DFT results

Ga2Al3AsSb4 (space group Cm, #8) | mBJ | directionally averaged hole effective mass (harmonic mean): 0.200 m₀
SiCl3At (space group Pmn2_1, #31), on the lattice of SiBr3At | mTASK (remark: doubtful) | directionally averaged hole effective mass (harmonic mean): 5.973 m₀
In2SeS (space group P2/m) | LDA | directionally averaged hole effective mass (harmonic mean): 0.271 m₀
KCaPO4 (space group P2_1/c, #14) | BLYP (remark: doubtful) | directionally averaged hole effective mass (harmonic mean): 5.958 m₀
RbBaCl3 (rubidium barium chloride) (space group P4/mbm, #127) | r²SCAN (remark: doubtful: two programs disagree under PBEsol) | directionally averaged hole effective mass (harmonic mean): 2.794 m₀
Ba2SbTaO6 (space group C2/m) | HSE (remark: doubtful) | directionally averaged hole effective mass (harmonic mean): 0.335 m₀
BaHSeI (space group P63mc) | LAK | directionally averaged hole effective mass (harmonic mean): 1.955 m₀
TiGeO4 (space group I-4, #82) | HSE (remark: doubtful) | directionally averaged hole effective mass (harmonic mean): 2.989 m₀
C10H14O4Pt (space group P-1, #2), at 4 GPa | mBJ (remark: doubtful) | directionally averaged hole effective mass (harmonic mean): 1.724 m₀
CsK5P2 (cesium potassium phosphide) (space group P3m1, #156) | r²SCAN (remark: doubtful) | directionally averaged hole effective mass (harmonic mean): 2.070 m₀
C4H9N7 (space group P2_1/m, #11), at 8 GPa | EV93 (remark: doubtful) | directionally averaged hole effective mass (harmonic mean): 4.689 m₀
Li4HF3 (space group Pm-3m), +1.5% uniaxial strain along [111] | GGA-PBEsol | directionally averaged hole effective mass (harmonic mean): 1.956 m₀ | total energy per atom referenced to zero strain: 0.734 meV atom⁻¹ | axial stress under uniaxial loading (tensile positive): 1.972 GPa
CuFeBr2I2 (space group P1, #1), +2% biaxial strain in the (010) plane, other dimensions held | r²SCAN+rVV10 (remark: doubtful) | directionally averaged hole effective mass (harmonic mean): 1.742 m₀
BeOsSi (beryllium osmium silicide) (space group I4mm, #107) | mBJ (remark: doubtful) | directionally averaged hole effective mass (harmonic mean): 0.188 m₀
SrLu2HfO6 (strontium lutetium hafnium oxide) (space group R-3, #148) | LAK | directionally averaged hole effective mass (harmonic mean): 3.302 m₀
Pb2HfTiO6 (lead hafnium titanium oxide) (space group Fm-3m, #225) | AM05 | directionally averaged hole effective mass (harmonic mean): 0.453 m₀
OCl2 (space group I41/amd) | EV93 (remark: doubtful) | directionally averaged hole effective mass (harmonic mean): 5.362 m₀
Cd4MgSe5 (cadmium magnesium selenide) (space group I-4, #82) | SCAN+rVV10 | directionally averaged hole effective mass (harmonic mean): 0.292 m₀
MgCdZnTe3 (magnesium cadmium zinc telluride) (space group P6_3mc, #186) | r²SCAN | directionally averaged hole effective mass (harmonic mean): 0.338 m₀
LiAgSO4 (space group I-4, #82) | TASK (remark: doubtful) | directionally averaged hole effective mass (harmonic mean): 7.160 m₀
Ga2Si2Se7 (space group C2/m, #12) | rMGGAC | directionally averaged hole effective mass (harmonic mean): 0.956 m₀
Na2CdSiS4 (space group I-42m, #121) | GGA-PBEsol | directionally averaged hole effective mass (harmonic mean): 1.261 m₀ | G_VRH: 7.18 GPa | Young's modulus (Voigt–Reuss–Hill average): 20.34 GPa | single-crystal elastic constant C11: 50.72 GPa | single-crystal elastic constant C12: 40.96 GPa
Sc4SSeTe4 (space group Cm, #8) | MS1 | directionally averaged hole effective mass (harmonic mean): 0.316 m₀
NiGaF5 (nickel gallium fluoride) (space group Immm, #71) | PBEsol+U (remark: doubtful) | directionally averaged hole effective mass (harmonic mean): 5.138 m₀
Sr4CdS5 (strontium cadmium sulfide) (space group I4/mmm, #139) | TASK | directionally averaged hole effective mass (harmonic mean): 0.761 m₀
Al2SeSCl2 (space group Pm, #6) | TASK (remark: doubtful) | directionally averaged hole effective mass (harmonic mean): 0.945 m₀
CdHg2S3 (cadmium mercury sulfide) (space group Cc, #9) | GAM (remark: doubtful: the gap is so narrow that the bands may be inverted) | directionally averaged hole effective mass (harmonic mean): 0.117 m₀
SiCl4 (space group I-43m, #217), at 0.5 GPa | PBEsol+D3(BJ) | directionally averaged hole effective mass (harmonic mean): 1.669 m₀
C6H8N2O2 (space group P2_1/c, #14) | optB86b-vdW | directionally averaged hole effective mass (harmonic mean): 2.914 m₀
ErSb2O4Cl (space group P4/mmm, #123) | r²SCAN+SOC (remark: doubtful) | directionally averaged hole effective mass (harmonic mean): 6.193 m₀
BaAlCuS3 (barium aluminum copper sulfide) (space group Cmcm, #63) | EV93 (remark: doubtful) | directionally averaged hole effective mass (harmonic mean): 1.137 m₀
Pb2Cd2SnS5 (space group I4mm) | GAM | directionally averaged hole effective mass (harmonic mean): 0.338 m₀